DFT results

gas-phase reaction Mo(CO)5(PF3) → Mo(CO)4(PF3) + CO; a collision-limit estimate on ωB97M-V//PBE0-D3(BJ) (remark: not checked against measurements); log10 of the upper limit to the high-pressure-limit rate constant (s⁻¹) at 200 °C: 0.0; log10 of the upper limit to the high-pressure-limit rate constant (s⁻¹) at 300 °C: 3.0; log10 of the upper limit to the high-pressure-limit rate constant (s⁻¹) at 400 °C: 5.1
gas-phase reaction GaCl2 → GaCl + Cl; a collision-limit estimate on CCSD(T)//PBE0-D3(BJ) (remark: not checked against measurements); log10 of the upper limit to the high-pressure-limit rate constant (s⁻¹) at 200 °C: -4.7; log10 of the upper limit to the high-pressure-limit rate constant (s⁻¹) at 300 °C: -1.2; log10 of the upper limit to the high-pressure-limit rate constant (s⁻¹) at 400 °C: 1.3
gas-phase reaction GaCl(NMe2)2 → Ga(NMe2)2 + Cl; a collision-limit estimate on CCSD(T)//PBE0-D3(BJ) (remark: not checked against measurements); log10 of the upper limit to the high-pressure-limit rate constant (s⁻¹) at 200 °C: -31.8; log10 of the upper limit to the high-pressure-limit rate constant (s⁻¹) at 300 °C: -23.3; log10 of the upper limit to the high-pressure-limit rate constant (s⁻¹) at 400 °C: -17.3
gas-phase reaction SnCl2(AsH3) → SnCl2 + AsH3; a collision-limit estimate on r²SCAN-D4//PBE0-D3(BJ) (remark: not checked against measurements); log10 of the upper limit to the high-pressure-limit rate constant (s⁻¹) at 200 °C: 12.6
the gas-phase reaction Bi(SiH3)Cl2 → BiCl2 + SiH3; a collision-limit estimate on PBE0-D3(BJ) (remark: not checked against measurements); log10 of the upper limit to the high-pressure-limit rate constant (s⁻¹) at 200 °C: -3.8; log10 of the upper limit to the high-pressure-limit rate constant (s⁻¹) at 300 °C: 0.0; log10 of the upper limit to the high-pressure-limit rate constant (s⁻¹) at 400 °C: 2.6
the gas-phase reaction Se(SiMe3)Cl → SeCl + SiMe3; a collision-limit estimate on ωB97M(2)//PBE0-D3(BJ) (remark: not checked against measurements); log10 of the upper limit to the high-pressure-limit rate constant (s⁻¹) at 200 °C: -18.8; log10 of the upper limit to the high-pressure-limit rate constant (s⁻¹) at 300 °C: -12.4; log10 of the upper limit to the high-pressure-limit rate constant (s⁻¹) at 400 °C: -7.9
gas-phase reaction Mn(guan)2 → Mn(guan) + guan, guan: N,N'-diisopropyl-2-dimethylamidoguanidinato; a collision-limit estimate on ωB97M(2)//PBE0-D3(BJ) (remark: not checked against measurements); log10 of the upper limit to the high-pressure-limit rate constant (s⁻¹) at 200 °C: -21.0; log10 of the upper limit to the high-pressure-limit rate constant (s⁻¹) at 300 °C: -13.5; log10 of the upper limit to the high-pressure-limit rate constant (s⁻¹) at 400 °C: -8.2
the gas-phase reaction Sb(NMe2)2 → Sb(NMe2) + NMe2; a collision-limit estimate on r²SCAN-D4//PBE0-D3(BJ) (remark: not checked against measurements; a ground state's spin is unsure); log10 of the upper limit to the high-pressure-limit rate constant (s⁻¹) at 200 °C: -0.9; log10 of the upper limit to the high-pressure-limit rate constant (s⁻¹) at 300 °C: 2.6; log10 of the upper limit to the high-pressure-limit rate constant (s⁻¹) at 400 °C: 5.1
gas-phase reaction VO(OEt)3 → VO(OEt)2 + OEt; a collision-limit estimate on ωB97M-V//PBE0-D3(BJ) (remark: not checked against measurements; unsure, as CCSD(T) disagrees); log10 of the upper limit to the high-pressure-limit rate constant (s⁻¹) at 200 °C: -16.6; log10 of the upper limit to the high-pressure-limit rate constant (s⁻¹) at 300 °C: -10.2; log10 of the upper limit to the high-pressure-limit rate constant (s⁻¹) at 400 °C: -5.7
gas-phase reaction Co(tfac)3 → Co(tfac)2 + tfac, tfac: trifluoroacetylacetonato; a collision-limit estimate on ωB97M(2)//PBE0-D3(BJ) (remark: not checked against measurements; the functionals disagree widely); log10 of the upper limit to the high-pressure-limit rate constant (s⁻¹) at 200 °C: -6.0; log10 of the upper limit to the high-pressure-limit rate constant (s⁻¹) at 300 °C: -0.9; log10 of the upper limit to the high-pressure-limit rate constant (s⁻¹) at 400 °C: 2.7
gas-phase reaction TeHPh → TeH + Ph; a collision-limit estimate on PBE0-D3(BJ) (remark: not checked against measurements; spin-orbit coupling is treated only roughly); log10 of the upper limit to the high-pressure-limit rate constant (s⁻¹) at 200 °C: -11.3; log10 of the upper limit to the high-pressure-limit rate constant (s⁻¹) at 300 °C: -6.3; log10 of the upper limit to the high-pressure-limit rate constant (s⁻¹) at 400 °C: -2.8
the gas-phase reaction COF2 → COF + F; a collision-limit estimate on ωB97M(2)//PBE0-D3(BJ) (remark: not checked against measurements); log10 of the upper limit to the high-pressure-limit rate constant (s⁻¹) at 200 °C: -37.9; log10 of the upper limit to the high-pressure-limit rate constant (s⁻¹) at 300 °C: -28.2; log10 of the upper limit to the high-pressure-limit rate constant (s⁻¹) at 400 °C: -21.3
gas-phase reaction [Nb(OMe)5]2 → 2 Nb(OMe)5; a collision-limit estimate on PBE0-D3(BJ) (remark: not checked against measurements); log10 of the upper limit to the high-pressure-limit rate constant (s⁻¹) at 200 °C: 7.7; log10 of the upper limit to the high-pressure-limit rate constant (s⁻¹) at 300 °C: 10.1; log10 of the upper limit to the high-pressure-limit rate constant (s⁻¹) at 400 °C: 11.7
gas-phase reaction [AlH2(SH)]2 → 2 AlH2(SH); a collision-limit estimate on CCSD(T)//PBE0-D3(BJ) (remark: not checked against measurements); log10 of the upper limit to the high-pressure-limit rate constant (s⁻¹) at 200 °C: 2.2; log10 of the upper limit to the high-pressure-limit rate constant (s⁻¹) at 300 °C: 5.1; log10 of the upper limit to the high-pressure-limit rate constant (s⁻¹) at 400 °C: 7.1
gas-phase reaction InF3(SMe2) → InF3 + Me2S; a collision-limit estimate on CCSD(T)//PBE0-D3(BJ) (remark: not checked against measurements); log10 of the upper limit to the high-pressure-limit rate constant (s⁻¹) at 200 °C: 3.5; log10 of the upper limit to the high-pressure-limit rate constant (s⁻¹) at 300 °C: 5.9; log10 of the upper limit to the high-pressure-limit rate constant (s⁻¹) at 400 °C: 7.6
gas-phase reaction SnMe3I → SnMe2I + Me; a collision-limit estimate on ωB97M-V//PBE0-D3(BJ) (remark: not checked against measurements); log10 of the upper limit to the high-pressure-limit rate constant (s⁻¹) at 200 °C: -12.8; log10 of the upper limit to the high-pressure-limit rate constant (s⁻¹) at 300 °C: -7.3; log10 of the upper limit to the high-pressure-limit rate constant (s⁻¹) at 400 °C: -3.5
gas-phase reaction WO2Cl2 → WOCl2 + O; a collision-limit estimate on r²SCAN-D4//PBE0-D3(BJ) (remark: not checked against measurements; a ground state's spin is unsure); log10 of the upper limit to the high-pressure-limit rate constant (s⁻¹) at 200 °C: -59.1; log10 of the upper limit to the high-pressure-limit rate constant (s⁻¹) at 300 °C: -45.7; log10 of the upper limit to the high-pressure-limit rate constant (s⁻¹) at 400 °C: -36.2
gas-phase reaction WCl(NH2)5 → W(NH2)5 + Cl; a collision-limit estimate on ωB97M(2)//PBE0-D3(BJ) (remark: not checked against measurements); log10 of the upper limit to the high-pressure-limit rate constant (s⁻¹) at 200 °C: -12.5; log10 of the upper limit to the high-pressure-limit rate constant (s⁻¹) at 300 °C: -7.3; log10 of the upper limit to the high-pressure-limit rate constant (s⁻¹) at 400 °C: -3.5
the gas-phase reaction SnCl2(NH2)2 → SnCl(NH2)2 + Cl; a collision-limit estimate on CCSD(T)//PBE0-D3(BJ) (remark: not checked against measurements); log10 of the upper limit to the high-pressure-limit rate constant (s⁻¹) at 200 °C: -23.1; log10 of the upper limit to the high-pressure-limit rate constant (s⁻¹) at 300 °C: -16.1; log10 of the upper limit to the high-pressure-limit rate constant (s⁻¹) at 400 °C: -11.2
the gas-phase reaction SnF2Cl2 → SnF2Cl + Cl; a collision-limit estimate on PBE0-D3(BJ) (remark: not checked against measurements); log10 of the upper limit to the high-pressure-limit rate constant (s⁻¹) at 200 °C: -20.6; log10 of the upper limit to the high-pressure-limit rate constant (s⁻¹) at 300 °C: -14.0; log10 of the upper limit to the high-pressure-limit rate constant (s⁻¹) at 400 °C: -9.4
gas-phase reaction Zr(NMe2)2 → Zr(NMe2) + NMe2; a collision-limit estimate on ωB97M(2)//PBE0-D3(BJ) (remark: not checked against measurements; a ground state's spin is unsure); log10 of the upper limit to the high-pressure-limit rate constant (s⁻¹) at 200 °C: -22.1; log10 of the upper limit to the high-pressure-limit rate constant (s⁻¹) at 300 °C: -14.9; log10 of the upper limit to the high-pressure-limit rate constant (s⁻¹) at 400 °C: -9.8
gas-phase reaction ZrCp2(NMe2)2 → ZrCp2(NMe2) + NMe2; a collision-limit estimate on ωB97M(2)//PBE0-D3(BJ) (remark: not checked against measurements); log10 of the upper limit to the high-pressure-limit rate constant (s⁻¹) at 200 °C: -12.0; log10 of the upper limit to the high-pressure-limit rate constant (s⁻¹) at 300 °C: -6.5; log10 of the upper limit to the high-pressure-limit rate constant (s⁻¹) at 400 °C: -2.6
the gas-phase reaction SiMe3(NiPr2) → SiMe3 + NiPr2; a collision-limit estimate on ωB97M(2)//PBE0-D3(BJ) (remark: not checked against measurements); log10 of the upper limit to the high-pressure-limit rate constant (s⁻¹) at 200 °C: -22.7; log10 of the upper limit to the high-pressure-limit rate constant (s⁻¹) at 300 °C: -15.3; log10 of the upper limit to the high-pressure-limit rate constant (s⁻¹) at 400 °C: -10.1
gas-phase reaction GaH2(tBu) → GaH2 + tBu; a collision-limit estimate on PBE0-D3(BJ) (remark: not checked against measurements); log10 of the upper limit to the high-pressure-limit rate constant (s⁻¹) at 200 °C: -9.3; log10 of the upper limit to the high-pressure-limit rate constant (s⁻¹) at 300 °C: -4.5; log10 of the upper limit to the high-pressure-limit rate constant (s⁻¹) at 400 °C: -1.2